Calculated properties

r2SCAN predicts that interstitial O near the interfaces of SiO2 on 4H-SiC(0001) and (000-1) (interface 1 of SiO2 on Si-face 4H-SiC (0001), 0.3 Å into the 4H-SiC, coordinated by 1 C and 1 Si in charge state 0 and by 2 Si in charge state -2) (remark: one site in one model; one charge is only metastable; its rebonding leaves an atom further out short of a bond; the same calculation in HSE06 missed its lab check) has an E(0/-1) − EV in terms of the 4H-SiC valence band edge of 2.66 eV. TASK gives interstitially incorporated C close to where the Al2O3 film meets the 4H-SiC(0001) substrate (0.7 Å into the amorphous Al2O3 from interface 1, the Si face, (0001), of 4H-SiC against Al2O3, bonded to 1 C + 3 Si at charge +2, bonded to 4 Si at charge -2) (remark: one site in one model; a metastable level in HSE06; includes a wider rearrangement of the stack; the defect moves or rebonds away from this site; its depth differs with its charge; the same calculation in HSE06 missed its lab check) an E(+1/0) − EV in terms of the 4H-SiC valence band edge of 0.69 eV.